Computed values

r²SCAN predicts that orthorhombic CaMg2Ga6 (space group Immm) has a bulk modulus B0 of 58 GPa.
r²SCAN predicts that tetragonal SrCoIrB2 (space group I-4m2) has a bulk modulus B0 of 106 GPa.
r²SCAN gives hexagonal Zr6IrBi2 (space group P-62m) a bulk modulus B0 of 118 GPa.
r²SCAN predicts that orthorhombic CaAuSi (space group Imm2) has a bulk modulus B0 of 84 GPa.
r²SCAN+rVV10 predicts that hexagonal Sr2PdAuSb2 (space group P-6m2) has a bulk modulus B0 of 60 GPa.
r²SCAN+rVV10 gives TlDyTe2 (space group R-3m) a bulk modulus B0 of 37 GPa.
r²SCAN+rVV10 gives ZrBr (space group R-3m) a bulk modulus B0 of 42 GPa.
r²SCAN+rVV10 gives monoclinic CsInSe2 (space group C2/c) a bulk modulus B0 of 24 GPa.
r²SCAN predicts that tetragonal LaGdCu2O2S2 (space group P4mm) has a bulk modulus B0 of 94 GPa.
r²SCAN gives tetragonal ScZrAs2 (space group I41/amd) a bulk modulus B0 of 110 GPa.
r²SCAN gives orthorhombic MnCo4Al3 (space group Pmmm) a bulk modulus B0 of 171 GPa.
r²SCAN predicts that tetragonal TiTa4Mn5 (space group P4/mmm) has a bulk modulus B0 of 232 GPa.
r²SCAN+rVV10 predicts that triclinic InPSe2S2 (space group P1) has a bulk modulus B0 of 25 GPa.
r²SCAN gives orthorhombic V2Ru3Si (space group Cmmm) a bulk modulus B0 of 262 GPa.
r²SCAN predicts that rhombohedral MnPt4Al3 (space group R-3m) has a bulk modulus B0 of 182 GPa.
r²SCAN gives hexagonal MgCu5 (space group P-62m) a bulk modulus B0 of 115 GPa.